{"compound": "fourfold-coordinated vacancy in HfO2 at Δμ(O) = −2 eV", "method": "VASP (PBEsol, Makov-Payne)", "relaxation energy of the first electron [eV]": 1.11, "binding energy [eV]": 0.000}